First-principles data

We ran LAK on r2SCAN geometries on an H atom (neighbours In at 1.87 Å (which has 5 O), In at 2.23 Å (5 O), In at 2.25 Å (4 O); nearest O at 2.52 and 2.59 Å) at an O vacancy holding one H (charge -1; as H on metal; the missing O was bonded to 4 In; nearest metals In at 1.8 Å, In at 2.0 Å, In at 2.6 Å, In at 2.8 Å and In at 3.4 Å) in amorphous phase of In-Ga-Zn-O with 4:1:1 cation stoichiometry (remark: such values missed their lab check, which had only other elements; a learned potential made the glass; it may ionize in a larger cell; metals trap two of the electrons, and in HSE06 such forms are almost never as stable as charge +1) and found that its quadrupole coupling C_Q of ²H is 0.030 MHz and its field-gradient asymmetry η is 0.54.